r²SCAN gives interstitial P in Ni3Si2 (Cmcm) a relaxation volume of one P interstitial of 14.3 Å^3 and a total magnetic moment of the cell with one extra P atom relative to the pristine cell of 0.00 Bohr magnetons. r²SCAN+rVV10 gives La3SbS6 (Cmc21) a net spin moment of 0.00 μ_B/atom. HSE predicts that NaAlTe2 (I-42d) has a calculated band gap of 3.09 eV. derived from the study of a defect (r²SCAN, against HSE06's band edges), and from the study of self-trapping (r²SCAN, with the carrier's self-interaction removed) gives Cs2LiAsO4 (Cmc21) a hole-to-proton replacement energy of -0.85 eV. r²SCAN+rVV10 gives CuNb2S4 (P3m1) a net spin moment of 0.02 μ_B/atom. GGA-PBEsol predicts that SrCaCrNbO6 (Pc) has a compression modulus of 179 GPa. r²SCAN predicts that TmNbSi (P4/nmm) (remark: 4f moments left out) has a max. atomic moment of 0.18 Bohr magnetons, a μ_0M_s of 0.12 T and a magnitude of the spin polarisation of the Fermi-level density of states of 25 %. r²SCAN predicts that BaZn(SeO3)2 (P21/c) has a net spin moment of 0.00 μ_B/atom.